First-principles data

Formula & Space group & Case & Functional & Remark & Result \\
\hline
YScZnIn & F-43m & - & HSE12s & - & density of states within about 0.2 eV of the Fermi level 0.565 states/eV per atom; mean Fermi velocity 4.255 10⁵ m/s \\
AuAg$_{4}$ & - & (10$\bar{1}$1) thin film, around 10 Å thick, {733} surface in the parent cubic setting & DFT (PBEsol) & - & density of states within about 0.2 eV of the Fermi level 0.259 states/eV per atom \\
CeO(001) slab & #225 & 7.4 Å slab & GAM & - & density of states within about 0.2 eV of the Fermi level 6.059 states/eV per atom \\
Sc$_{4}$Zn$_{3}$Al(11$\bar{2}$0) slab & #166 & 11.7 Å slab & DFT (PBEsol) & - & density of states within about 0.2 eV of the Fermi level 1.025 states/eV per atom \\
BaVAs$_{2}$O$_{8}$(100) slab & #12 & 4.1 Å slab & vdW-DF2 & - & density of states within about 0.2 eV of the Fermi level 0.550 states/eV per atom; spin polarisation near the Fermi level 10.26 %; largest spin moment on one atom 0.035 μB \\
La$_{2}$YNi$_{2}$B$_{2}$N$_{3}$(100) slab & #139 & 7.3 Å slab & r2SCAN+rVV10 & - & density of states within about 0.2 eV of the Fermi level 0.464 states/eV per atom \\
HfVAu$_{4}$(101) slab & #123 & 9.6 Å slab & HSE06 hybrid DFT & - & density of states within about 0.2 eV of the Fermi level 0.346 states/eV per atom; spin polarisation near the Fermi level 0.35 %; largest spin moment on one atom 2.607 μB \\
Ru & R-3m & (0001) surface, 17.1 Å film & r2SCAN+SOC & - & density of states within about 0.2 eV of the Fermi level 0.967 states/eV per atom \\
SrPtAuSn$_{2}$ & - & (100) thin film, ca. 9 Å thick, in the ordered crystal's own setting & DFT (PBEsol) & doubtful & density of states within about 0.2 eV of the Fermi level 0.516 states/eV per atom \\
HfCu$_{2}$(110) slab & #139 & 11.5 Å slab & DFT-LDA & - & density of states within about 0.2 eV of the Fermi level 0.477 states/eV per atom \\
TiVC$_{2}$ & #194 & - & DFT (PBEsol) & - & density of states within about 0.2 eV of the Fermi level 0.670 states/eV per atom; shear modulus (Hill average) 141.5 GPa; Young's modulus (Hill average) 366.0 GPa; elastic constant C11 528.0 GPa; elastic constant C12 148.3 GPa; elastic constant C13 210.2 GPa \\
Pt$_{7}$Pd$_{2}$ & #162 & - & MS-PBEl & - & density of states within about 0.2 eV of the Fermi level 1.809 states/eV per atom \\
Cu & #166 & - & OFR2 & - & density of states within about 0.2 eV of the Fermi level 0.310 states/eV per atom; mean Fermi velocity 9.874 10⁵ m/s \\
VNi$_{2}$Zn(110) slab & #123 & 5.4 Å slab & DFT (PBEsol) & - & density of states within about 0.2 eV of the Fermi level 0.819 states/eV per atom \\
Ca$_{8}$PtIn$_{2}$(001) slab & #12 & 20.2 Å slab & HSE06 hybrid DFT & - & density of states within about 0.2 eV of the Fermi level 0.695 states/eV per atom \\
Ir$_{4}$PtAl$_{5}$(110) slab & #123 & 8.3 Å slab & DFT-LDA & - & density of states within about 0.2 eV of the Fermi level 0.509 states/eV per atom \\
La4Ag2O & I4/mmm & (100) surface, 12.4 Å film & DFT (PBEsol) & - & density of states within about 0.2 eV of the Fermi level 1.152 states/eV per atom \\
Sb3Se4 & R-3m & sheet, 2 layers & r2SCAN+rVV10 & - & density of states within about 0.2 eV of the Fermi level 0.385 states/eV per atom \\
ScGe & #62 & - & MVS & - & density of states within about 0.2 eV of the Fermi level 0.392 states/eV per atom \\
Hf$_{3}$Ir$_{2}$RhAl$_{3}$(10$\bar{1}$0) slab & #189 & 6.2 Å slab & HSE06 hybrid DFT & - & density of states within about 0.2 eV of the Fermi level 0.548 states/eV per atom \\
NiZnAl4 & I41/amd & (110) surface, 8.2 Å film & r2SCAN meta-GGA & - & density of states within about 0.2 eV of the Fermi level 0.410 states/eV per atom \\
MoRh4 & I4/m & (110) surface, 12.8 Å film & HSE06 hybrid DFT & - & density of states within about 0.2 eV of the Fermi level 0.781 states/eV per atom \\
Sc$_{5}$ZrRu$_{6}$(001) slab & #71 & 20.2 Å slab & BEEF-vdW & - & density of states within about 0.2 eV of the Fermi level 0.751 states/eV per atom \\
LaYPt2 & Amm2 & (010) surface, 3.8 Å film & HISS & - & density of states within about 0.2 eV of the Fermi level 0.516 states/eV per atom \\